Ta<sub>5</sub>W<sub>4</sub>Zn, (101) film, about 13 Å thick ({510} on the underlying cubic axes), with Hf for the outermost Ta; r2SCAN meta-GGA; electronic DOS in a window of about ±0.2 eV centered on the Fermi energy: 0.662 states/eV per atom
ScV3B8 (space group P6/mmm), neutral B vacancy (site 2 of 2), 48-atom cell, from the pure elements; vdW-DF3-opt1 (remark: doubtful: it includes the strain energy of another functional's geometry); defect formation enthalpy ΔH<sub>f</sub>: 1.21 eV
cubic calcium metasilicate perovskite, magnesium at the silicon position (Mg<sub>Si</sub>), 1 in 8; r2SCAN meta-GGA; calculated max. energy gap near E<sub>F</sub>: 5.575 eV
NbCoPtAl (space group No. 22); MACE-MPA-0 (machine-learned potential); C44: 78.51 GPa; Poisson's ratio (Voigt–Reuss–Hill average): 0.356; longitudinal wave speed c<sub>L</sub> in a polycrystal: 5.084 km s⁻¹; polycrystalline transverse sound velocity: 2.404 km s⁻¹; Θ<sub>D</sub> (elastic): 330.1 K
Ta<sub>2</sub>Ru (space group No. 63); HISS; electronic DOS in a window of about ±0.4 eV centered on the Fermi energy: 0.403 states/eV per atom
SnGeTe<sub>2</sub> (space group No. 8), antimony at the tin position (Sb<sub>Sn</sub>) (site 3 of 4), 1 in 12; PET-OMat-S (machine-learned potential); substitution energy: 0.72 eV
lutetium pyrosilicate (space group No. 12), silver at the silicon position (Ag<sub>Si</sub>), 1 in 6; MS1; net spin magnetization integrated over the cell: 1 μB; maximum spin magnetic moment on a single atom: 0.574 μB
PtAu<sub>3</sub> (space group No. 25), neutral vacant gold site (Vac<sub>Au</sub>) (site 1 of 3), 32-atom cell; vdW-DF-C09; electronic DOS in a window of about ±0.4 eV centered on the Fermi energy: 0.452 states/eV per atom
Y2CoRh3B4C2 (space group C222); OFR2 (remark: doubtful: it includes the strain energy of another functional's geometry); enthalpy of formation: -0.61 eV per atom
Sc<sub>2</sub>Hf<sub>3</sub>Zr<sub>3</sub>N<sub>8</sub> (space group No. 69); LAK (remark: doubtful: it includes the strain energy of another functional's geometry); mixing enthalpy with respect to Pm-3m ScZr<sub>3</sub>N<sub>4</sub> and Pm-3m ScHf<sub>3</sub>N<sub>4</sub>: -2.364 meV atom⁻¹
Mg<sub>4</sub>ZnIn<sub>5</sub>(101) surface (space group No. 123), 6.3 Å film; HSE06 hybrid DFT (remark: doubtful: it includes the strain energy of another functional's geometry); specific surface energy: 0.55 J m⁻²
CaPt<sub>2</sub>Ga<sub>2</sub>(100) surface (space group No. 139), 8.2 Å film; optB88-vdW; work function Φ: 3.98 eV